We ran GFN1-xTB (tight binding) on WSSe (Pm) (-3.6% biaxial strain in the (001) plane, other dimensions held) and found that its strain energy Es is 34.79 meV/atom and its mean in-plane stress σ∥ (positive = tensile) is -9.388 GPa.
When ScInN2 (C2/m) (-0.8% biaxial strain in the (001) plane) is calculated with PET-OMAD-S (machine-learned potential), the strain energy Es is 1.863 meV/atom and the mean in-plane stress σ∥ (positive = tensile) is -3.155 GPa.
When ScGa3O6 (Cm) (+1.6% biaxial strain in the (001) plane) is calculated with PET-OMat-S (machine-learned potential), the strain energy Es is -4.968 meV/atom and the mean in-plane stress σ∥ (positive = tensile) is -1.774 GPa.
We ran GGA-PBE on La4PbSb2 (I-42d) (+2.4% biaxial strain in the (001) plane) and found that its strain energy Es is 10.97 meV/atom and its mean in-plane stress σ∥ (positive = tensile) is 2.005 GPa.
We ran PET-OMat-S (machine-learned potential) on GaAl2N3 (P3m1) (+1.5% biaxial strain in the (10-10) plane) and found that its strain energy Es is 5.887 meV/atom and its mean in-plane stress σ∥ (positive = tensile) is 5.667 GPa.
When zinc metasilicate (R32) (-1% biaxial strain in the (0001) plane) is calculated with rigid-ion Morse (force field), the strain energy Es is 2.765 meV/atom and the mean in-plane stress σ∥ (positive = tensile) is -5.037 GPa.
When stannite Cu2MnSnS4 (I-42m) (+0.75% biaxial strain in the (100) plane) is calculated with PET-OMat-S (machine-learned potential), the strain energy Es is 0.448 meV/atom and the mean in-plane stress σ∥ (positive = tensile) is 0.465 GPa.
We ran DFT-LDA on a nanosheet of WMoSe4 (+4.5% biaxial strain in its plane) (remark: doubtful) and found that its strain energy Es is 53.09 meV/atom.
When cubic cesium cadmium chloride (+3% biaxial strain in the (001) plane) is calculated with DFT-LDA, the strain energy Es is 10.54 meV/atom and the mean in-plane stress σ∥ (positive = tensile) is 2.188 GPa.
We ran MACE-MPA-0 (machine-learned potential) on Y2GeSiO7 (Cm) (+1.5% uniaxial strain along [001]) and found that its strain energy Es is 1.032 meV/atom and its uniaxial stress σ (positive in tension) is 1.594 GPa.
When NiAl7 (I4/mmm) (+2.4% biaxial strain in the (001) plane) is calculated with PET-OMAD-S (machine-learned potential), the strain energy Es is 8.738 meV/atom and the mean in-plane stress σ∥ (positive = tensile) is 3.659 GPa.
When TiV2RuO6 (R3) (+1% biaxial strain in the (0001) plane) is calculated with MACE-MPA-0 (machine-learned potential), the strain energy Es is 1.544 meV/atom and the mean in-plane stress σ∥ (positive = tensile) is 2.318 GPa.
When Al3NPAs (P3m1) (-1.6% biaxial strain in the (0001) plane) is calculated with GGA-PBEsol, the strain energy Es is 4.444 meV/atom and the mean in-plane stress σ∥ (positive = tensile) is -2.571 GPa.
We ran PET-OMAD-S (machine-learned potential) on Sn2GeSi2 (Imm2) (+2.4% uniaxial strain along [100]) and found that its strain energy Es is 2.938 meV/atom and its uniaxial stress σ (positive in tension) is 1.501 GPa.
We ran PBE+D3(BJ) on HfSSe (P2/m) (+2.25% biaxial strain in the (100) plane) and found that its strain energy Es is 9.695 meV/atom and its mean in-plane stress σ∥ (positive = tensile) is 3.187 GPa.
When Ba2HfO4 (I4/mmm) (-3% uniaxial strain along [001]) is calculated with GGA-PBE, the strain energy Es is 8.071 meV/atom and the uniaxial stress σ (positive in tension) is -5.195 GPa.
When Co6HfZr2Si6 (C2/m) (-1.5% uniaxial strain along [100]) is calculated with PET-OMat-S (machine-learned potential), the strain energy Es is 2.445 meV/atom and the uniaxial stress σ (positive in tension) is -3.901 GPa.
When WSnS4 (Imma) (+1% uniaxial strain along [010], other dimensions held) is calculated with PET-OMat-S (machine-learned potential), the strain energy Es is 0.388 meV/atom and the uniaxial stress σ (positive in tension) is 0.490 GPa.
We ran PET-OMAD-S (machine-learned potential) on InGaPSb (R3m) (-1% biaxial strain in the (0001) plane) and found that its strain energy Es is 1.738 meV/atom and its mean in-plane stress σ∥ (positive = tensile) is -1.051 GPa.
When ilmenite-type MnGeO3 (R-3) (+0.8% biaxial strain in the (0001) plane) is calculated with rigid-ion Morse (force field), the strain energy Es is 1.768 meV/atom and the mean in-plane stress σ∥ (positive = tensile) is 3.335 GPa.
We ran r²SCAN on NaH (Fm-3m) (+1% biaxial strain in the (001) plane) and found that its strain energy Es is 0.113 meV/atom and its mean in-plane stress σ∥ (positive = tensile) is 0.541 GPa.
We ran DFT-LDA on SnGeSSe (Pmc2_1) (+0.5% uniaxial strain along [001]) and found that its strain energy Es is 0.122 meV/atom and its uniaxial stress σ (positive in tension) is 0.351 GPa.
When TaNbP2 (Pc) (+2% biaxial strain in the (001) plane) is calculated with PET-OMat-S+D3(BJ) (machine-learned potential), the strain energy Es is 15.43 meV/atom and the mean in-plane stress σ∥ (positive = tensile) is 7.604 GPa.
When Pb7SSe3Te3 (Cm) (+1.5% shear strain between [100] and [010]) is calculated with GGA-PBEsol (remark: doubtful: the cell's symmetry or starting geometry may have kept it from a lower structure), the strain energy Es is 0.317 meV/atom and the shear stress σs is 0.227 GPa.